Simulation summary

PET-OMat-S (machine-learned potential) run on Fe₅Si (P-3m1), under biaxial strain of -1% in the (0001) plane finished: mean atomic volume = 11.0 Å3/atom
PBEsol run on Li5HF4 (R-3m), +4.5% biaxial strain in the (0001) plane, other dimensions held finished: harmonic mean of the directional hole effective masses = 1.558 m0, elastic strain energy = 15.21 meV per atom, avg. in-plane stress (+ = tension) = 6.141 GPa
AM05 run on KNaSrCaCl6 (R3) finished: theoretical energy gap = 5.45 eV
r2SCAN run on Ba₅ZnCd₅ (Amm2), under biaxial strain of +1% in the (001) plane finished: mean atomic volume = 35.9 Å3/atom
PBEsol run on hexagonal tungsten carbide (P-6m2), -1.5% uniaxial deformation along [11-20] finished: electronic density of states near the Fermi level (within about 0.2 eV) = 0.143 states/eV per atom, elastic strain energy = 4.655 meV per atom, uniaxial tensile stress (negative in compression) = -9.931 GPa
PBEsol run on Hg4CdSe2Te3 (R3m) finished: mean atomic volume = 32.2 Å3/atom
PBEsol run on Sr₂Pb₂Mg₂P₂BiSb (Cm) finished: density = 6.045 g/cm³, average nearest-neighbor distance = 2.797 Å, length of lattice vector a = 16.25 Å, lattice parameter b = 4.427 Å, lattice parameter c = 7.875 Å, lattice parameter β (conventional cell) = 90.01 degrees
rVV10 run on C₂₄H₂₀Si (P-42₁c), under biaxial strain of +1% in the (110) plane (remark: doubtful: the cell isn't fully relaxed) finished: theoretical smallest valence-to-conduction band gap at the same k-point = 3.964 eV